At the DFT-r2SCAN level, an O atom (bonded to 2 Ga and 2 Zn; 3.75 Å from the defect) at an O vacancy holding one H (charge -1; as H on metal; the missing O was bonded to 1 In, 1 Ga and 1 Zn; nearest metals In at 1.9 Å, Ga at 2.1 Å, Zn at 2.1 Å, Ga at 2.8 Å and Ga at 3.2 Å) in InGaZnO4 in the amorphous state (remark: such values missed their lab check; a learned potential made the glass; it may ionize in a larger cell; metals trap two of the electrons, and in HSE06 such forms are almost never as stable as charge +1) shows a ¹⁷O quadrupole coupling C_Q (eQV_zz/h) of -2.76 MHz and an EFG asymmetry parameter η of 0.51.

According to r2SCAN with semicore states, an O atom (bonded to 2 In and 2 Ga at 2.00 to 2.21 Å) in amorphous In-Ga-Zn oxide (In:Ga:Zn = 1:4:1) (defect-free, quenched sample 1) (remark: such values missed their lab check; a learned potential made the glass; the sign means little, as η is near 1) has a ¹⁷O quadrupole coupling C_Q (eQV_zz/h) of 1.42 MHz.

According to DFT-r2SCAN, an O atom (bonded to 3 In at 2.01 to 2.19 Å) in In-Ga-Zn oxide (amorphous, 2:1:1 metal atomic ratio) (defect-free, melt-quenched sample 7) (remark: such values missed their lab check; a learned potential made the glass) has a ¹⁷O quadrupole coupling C_Q (eQV_zz/h) of 5.27 MHz and an EFG asymmetry parameter η of 0.77.